[PET-OMAD-S+D3(BJ) (machine-learned potential)] 3R-WS2 (space group R3m), +2.4% uniaxial strain along [1-100], other dimensions held: E_strained − E_unstrained = 7.304 meV per atom, axial stress under uniaxial loading (tensile positive) = 5.946 GPa
[DFT (LDA)] tetragonal zircon BiVO4, biaxial ε_∥ = +2.25%, (001) plane: E_strained − E_unstrained = 8.437 meV per atom, mean in-plane stress (negative in compression) = 4.300 GPa
[DFT (r2SCAN)] MgGa2SiN4 (space group I-42m), +1.5% biaxial strain in the (001) plane: E_strained − E_unstrained = 3.321 meV per atom, mean in-plane stress (negative in compression) = 3.280 GPa
[r2SCAN+D3(BJ)-ATM] LuCuO2 (space group P63/mmc, no. 194), biaxial ε_∥ = -1%, (10-10) plane: E_strained − E_unstrained = 2.715 meV per atom, mean in-plane stress (negative in compression) = -3.058 GPa
[DFT (r2SCAN)] GaAlAsSb (space group Pmm2, no. 25), -1.5% equibiaxial strain in (001), other strain components zero: E_strained − E_unstrained = 5.379 meV per atom, mean in-plane stress (negative in compression) = -2.288 GPa
[rMS-RPBEl] alpha-AgGaO2 (space group R-3m, no. 166), +4.5% shear, axes [1-100] and [11-20]: E_strained − E_unstrained = 4.896 meV per atom, shear stress component = 2.992 GPa
[PET-OMat-S (machine-learned potential)] NaGeO6I (space group P312, no. 149), biaxial ε_∥ = -1%, (0001) plane: E_strained − E_unstrained = 2.458 meV per atom, mean in-plane stress (negative in compression) = -3.022 GPa
[PBEsol+D3(BJ)] RbMg4P2As (space group P4/mmm, no. 123), +3.6% [100] uniaxial strain, lateral dimensions fixed: E_strained − E_unstrained = 8.828 meV per atom, axial stress under uniaxial loading (tensile positive) = 3.272 GPa
[DFT-PBEsol] zinc-blende ZnS (space group F-43m, no. 216), +1.5% shear, axes [110] and [001]: E_strained − E_unstrained = 0.663 meV per atom, shear stress component = 0.734 GPa
[DFT (r2SCAN)] AuCl (space group I41/amd, no. 141), +3% equibiaxial strain in (001), other strain components zero: E_strained − E_unstrained = 3.885 meV per atom, mean in-plane stress (negative in compression) = 0.903 GPa
[r2SCAN+D3(BJ)] MgSnO3 (space group P21/m, no. 11), biaxial ε_∥ = -1.5%, (001) plane: E_strained − E_unstrained = 2.834 meV per atom, mean in-plane stress (negative in compression) = -2.255 GPa
[r2SCAN-L] Sr2Au3Ge (space group R-3m), +1.5% biaxial strain in the (0001) plane (remark: doubtful): E_strained − E_unstrained = 2.845 meV per atom